First-principles data

CsMn4AsTe3 (space group Amm2), (001) surface / r2SCAN+rVV10 (remark: may be polar) / surface energy per unit area 0.35 J/m^2
MnWSiS6 (space group P21/m) / r2SCAN+rVV10 / ΔHf -0.79 eV atom⁻¹
orthorhombic GdScO3 / r²SCAN / largest site-resolved magnetic moment 6.85 Bohr magnetons / spontaneous magnetization 0.00 T / energy gain of the FM state over the most stable alternative spin configuration -2 meV per magnetic atom
SiF4 (space group I-43m) / r²SCAN / net magnetic moment μ 0.00 μB per atom
K1 Na2 Sb1 (space group Fm-3m, cubic) / a fit to the RPA's screening (on r2SCAN's bands) / range-separation parameter 1.05 Å⁻¹
Ca1 Sb1 Si2 (space group P2_1, monoclinic) / r²SCAN / E_compound − E_competing phases 71 meV atom⁻¹ / atomisation energy per atom 3.97 eV atom⁻¹
B34 O9 S28 (space group P3, trigonal) / r2SCAN+rVV10 / ΔHf -0.90 eV atom⁻¹
Cu2 In1 Ni1 (space group P3m1, trigonal) / r²SCAN / atomic volume 14.2 A^3/atom
BaCoTe3 (space group Pnma) / r²SCAN / atomic volume 29.6 A^3/atom
O8 P2 Zn3 (space group Aea2, orthorhombic) / HSE06 / calculated Eg^dir 5.51 eV
Ag2RhSiSe5 (space group P21/m) / HSE06+D3 / net magnetic moment μ 0.00 μB per atom
Cu2 Fe1 Ge4 Sr4 Zn1 (space group P3m1, trigonal) / r²SCAN / B0 55 GPa
Li1 Mg1 Mo1 N3 (space group Cc, monoclinic) / r²SCAN / G-modulus 46 GPa / elastic modulus 118 GPa
MoBr3 (space group R-3c) / HSE06+D3 / largest site-resolved magnetic moment 2.09 Bohr magnetons / spontaneous magnetization 0.00 T / energy gain of the FM state over the most stable alternative spin configuration -25 meV per magnetic atom
Cr3 Si5 Zr2 (space group C2/c, monoclinic), no spin / r²SCAN / D_calc 5.57 g/cm^3 / atomisation energy per atom 4.93 eV atom⁻¹ / total density of states (TDOS) at EF 0.756 per eV per atom
Cu15Fe3Sc15GaAlTiO38N (space group P3) / r2SCAN+U / calculated band gap 1.54 eV
Fe5 Mg3 Mo4 O16 (space group P-1, triclinic) / r2SCAN+U / ΔHf -2.07 eV atom⁻¹
Cu2 O4 Sc1 (space group I4_1/a, tetragonal) / r²SCAN / D_calc 5.67 g/cm^3 / E_compound − E_competing phases 6 meV atom⁻¹ / atomisation energy per atom 5.11 eV atom⁻¹
Cu1 Sc1 Sn1(110) slab (space group F-43m, cubic) / r²SCAN / surface energy per unit area 1.59 J/m^2
Ca1 Cu3 Hf1 O12 Tc3 (space group R-3, rhombohedral), transition: Curie / HSE06 fit to orders / Curie-Weiss temperature from HSE06 energy mapping -587 K
Bi2 Ca2 Cl1 O12 P3 (space group P1, triclinic) / r2SCAN+rVV10 (remark: the crystal is unstable) / ΔE for O2 release 3.31 eV per molecule
Fe5 Ga1 Ge1 S16 Zn5(010) slab (space group P1, triclinic) / r²SCAN (remark: may be polar) / surface energy per unit area 0.31 J/m^2
Ge1 Nb1 Te4 Ti1 (space group P-1, triclinic) / r2SCAN+rVV10 / D_calc 6.51 g/cm^3 / E_compound − E_competing phases 35 meV atom⁻¹ / atomisation energy per atom 4.28 eV atom⁻¹ / total density of states (TDOS) at EF 0.19 per eV per atom
In2O (space group P4/nmm) / r²SCAN / atomic volume 21.1 A^3/atom
NaFeO2 (space group P31c) / r²SCAN / D_calc 2.86 g/cm^3 / E_compound − E_competing phases 90 meV atom⁻¹ / atomisation energy per atom 4.56 eV atom⁻¹ [experiment: NaFeO2 (phase not stated): density 4.05 g/cm³]
Ge1 O7 V2 (space group P-42_1m, tetragonal) / r2SCAN+rVV10 / D_calc 3.39 g/cm^3 / E_compound − E_competing phases 67 meV atom⁻¹ / atomisation energy per atom 5.64 eV atom⁻¹
Ge3 N4 Y2 (space group P-42_1m, tetragonal) / r²SCAN / net magnetic moment μ 0.00 μB per atom
dhcp La (space group P63/mmc) / r²SCAN / ΔHf 0.00 eV atom⁻¹
Pt1 S4 Sb2 (space group P-3m1, trigonal) / r2SCAN+rVV10 / atomic volume 21.7 A^3/atom
Na1 O2 Ta1 (space group P6_3/mmc, hexagonal) / r²SCAN / ΔHf -2.44 eV atom⁻¹
MnScN2 (space group P-4b2) / r²SCAN / calculated band gap 0.00 eV
NaFeS2 (space group I-42d) / r²SCAN / D_calc 2.60 g/cm^3 / E_compound − E_competing phases -1 meV atom⁻¹ / atomisation energy per atom 3.82 eV atom⁻¹